clean Cu(111), surface Cu atom (bonded to 9 Cu, and to Si of the adsorbate; level with the adsorbate-free surface's top heavy atom; one of 2 alike) beside reacted SiH3(OH) (split into H3OSi (on Cu) and H (on Cu)), at a coverage of 1.14/nm² by r2SCAN ΔSCF on r2SCAN+rVV10 geometries (remark: its lab check passed, but had no case like this; other products may be lower) → core-level Cu 2p3/2 binding energy (from the Fermi level, calibrated to one measured line) 932.86 eV, core-level Cu 2p3/2 binding-energy shift (relative to the substrate's own line) 0.06 eV, initial-state part of the Cu 2p3/2 shift (relative to the substrate's own line) 0.05 eV, final-state (screening) part of the Cu 2p3/2 shift (relative to the substrate's own line) 0.01 eV